Calculated properties

According to hybrid DFT (HSE06), the (100) surface of tetragonal CsNaHgTe2 in I-4m2 (11.9 Å thick film) has a calculated smallest direct gap of 1.279 eV.
At the DFT (r2SCAN) level, a neutral B vacancy in cubic Co3BSn in Pm-3m (35-site supercell, all Δμ = 0 relative to the elemental phases) (remark: doubtful: the cells may be in different spin or electronic states, so their differences needn't come from the stated change) shows a defect formation energy of -1.2 eV.
According to MACE-MPA-0 (machine-learned potential), PtNiSi in P4/nmm has a shear modulus (Hill average) of 42.28 GPa, a Young's modulus (Hill average) of 118.5 GPa, an elastic constant C11 of 240.0 GPa, an elastic constant C12 of 186.3 GPa, an elastic constant C13 of 162.3 GPa and an elastic constant C33 of 312.7 GPa.
At the WC level, RuIr in P-3m1 shows a density of states within about 0.2 eV of the Fermi level of 0.884 states/eV per atom and a mean Fermi velocity of 5.155 10⁵ m/s.
At the TM level, SrH2PbO2Br2 in Cm shows a hole mass (harmonic mean over directions) of 1.793 m_e.
According to hybrid DFT (HSE06), tetragonal IrRhNi2 in I-4m2 has a density of states within about 0.4 eV of the Fermi level of 0.759 states/eV per atom.
According to hybrid DFT (HSE06), monoclinic ZnSb2 in P2_1/c has an energy of formation of -0.1 eV per atom.
According to hybrid DFT (HSE06), Sr2MgIn2 in P4/mbm has a density of states within about 0.4 eV of the Fermi level of 0.631 states/eV per atom.
According to DFT (PBEsol), rhombohedral Ba2Pd6GeAs in R-3m has a calculated band gap of 0.0 eV.
At the DFT (r2SCAN) level, Bi on the Si site in tetragonal Nb3Si2 in P4/mbm (on 1 of 12 sublattice sites) shows a substitution energy of 3.9 eV.
According to hybrid DFT (HSE06), the (001) surface of orthorhombic yttrium nickelate (7.7 Å thick film) has a calculated band gap of 1.1 eV.
At the hybrid DFT (HSE06) level, the (11-20) surface of rhombohedral Co2NiCu in R3m (3.7 Å thick film) (remark: doubtful) shows a work function of 4.2 eV.
According to DFT (PBEsol), monoclinic ordered Cd0.5Zn0.5GeO3 in C2/c has a mean electron mass of 0.28 electron masses.
According to DFT (PBEsol), vanadium on the Ta site in D022 tantalum trialuminide (on 1 of 9 sublattice sites) has a density of states within about 0.4 eV of the Fermi level of 0.206 states/eV per atom.
According to DFT (PBEsol), monoclinic SrAu8Ag3 in Cm has a bulk modulus of 108 GPa.
According to hybrid DFT (HSE06), hexagonal GdAuSn in P6_3mc has a net moment of 2.3 μB per atom.
At the DFT (r2SCAN) level, a neutral O vacancy (site 1 of 2) in Tl2Cr2PbO8 in R-3m (26-atom cell) shows a net spin moment of the cell of 2 μB.
According to DFT-LDA, the (110) surface of orthorhombic Mn3Pt2Ni5 in Pmmm (8.4 Å thick film) has a work function of 5.0 eV.
According to DFT (r2SCAN), a neutral As vacancy (8-fold site) in tetragonal KBe4As3 in P4/mmm (32-site supercell, all Δμ = 0 relative to the elemental phases) (remark: doubtful) has a defect formation energy of 3.1 eV.
At the MACE-MPA-0 (machine-learned potential) level, a two-dimensional structure of rhombohedral CaTlTeI in R3m (layer number N = 1) (remark: doubtful: it includes the strain energy of another functional's geometry) shows an energy of formation of -1.2 eV per atom.
At the HSE12 level, the (100) surface of tetragonal LaAg2Sn2 in I4/mmm (9.0 Å thick film) shows a calculated band gap of 0.0 eV.
According to DFT (r2SCAN), the (110) surface of HfFePtAl in F-43m (8.7 Å film) has a density of states within about 0.2 eV of the Fermi level of 0.599 states/eV per atom, a spin polarisation near the Fermi level of -31.60 % and a largest spin moment on one atom of 2.653 μB.
According to DFT (PBEsol), tetragonal LaMnNP in P4/nmm has a density of states within about 0.4 eV of the Fermi level of 0.445 states/eV per atom, a spin polarisation near the Fermi level of -14.05 % and a largest spin moment on one atom of 1.411 μB.
According to DFT (r2SCAN), In6AlP6As in R3m has a lattice constant a of 4.152 Å and a lattice constant c of 71.30 Å.